Calculated properties

Formula & Space group & Method & Result & experiment \\
\hline
CrF$_4$ & #15 & r2SCAN+rVV10 & density 3.48 g/cm³; cohesive energy 4.16 eV/atom & CrF4 (amorphous): density = 2.89 g/cm³ \\
rhombohedral BiAlO3 & R3c & r2SCAN+rVV10 & density 8.58 g/cm³; energy above competing phases 30 meV/atom; cohesive energy 5.31 eV/atom & density = 8.201 g/cm³ (perovskite, from unit-cell volume) \\